According to DD-PBE0+SOC, CsRb3P2Br10 (space group Pmm2) (at 1.5 GPa) has a calculated smallest direct gap of 4.188 eV.
At the LAK level, LaMoN3 (space group P2_1/m) (+2% biaxial strain in the (001) plane) shows a calculated smallest direct gap of 1.892 eV.
At the MVS level, BiAs2SbSe2Te4 (space group Pm) shows a calculated smallest direct gap of 0.535 eV.
At the PBEsol+D3(BJ) level, SrCaZnP2 (space group Cmc2_1) (-1% biaxial strain in the (001) plane) shows a calculated smallest direct gap of 1.024 eV.